{"formula": "PtGa2V2Te7", "sg": "P3m1", "case": "(0001) surface", "xc": "r²SCAN+D4", "surface energy [J/m²]": 0.13}
{"formula": "LiZr₂RhIrCuSn₂", "sg": "R3m, rhombohedral", "case": "temperature: 600, carriers: holes, doping: 19", "xc": "AMSET, without screening, in r²SCAN with spin-orbit coupling", "mobility of holes at 600 K by AMSET [cm²/(V s)]": 13, "Seebeck coefficient with 10¹⁹ holes per cm³ at 600 K by AMSET [μV/K]": 607, "peak power factor with holes at 600 K by AMSET [μW/(cm K²)]": 76.1}
{"formula": "YAu₈Sc₇S₁₆", "sg": "R3̄m, rhombohedral", "xc": "r²SCANh", "remark": "without LO-TO splitting", "highest zone-center phonon [cm⁻¹]": 431}
{"formula": "PbCuOTe", "sg": "P4/nmm", "xc": "r²SCAN, for the best-conducting or the mean polarisation", "energy of the lowest plasmon for the best-conducting or the mean polarisation [eV]": 1.85}